Computed values

| crystal | method | remark | formation energy of substitutional Mg on the Rh site (referenced to the elemental solids) [eV] | energy of segregation from the corresponding site 3.7 Å deep to this site (negative if favorable) [eV] |
|---|---|---|---|---|
| Rh(100) slab with a single Mg-for-Rh substitution at 1.8 Å depth | BEEF-vdW on rescaled rev-vdW-DF2 geometries | the same calculation in rev-vdW-DF2 missed its lab check on pure metals | -0.90 | -0.19 |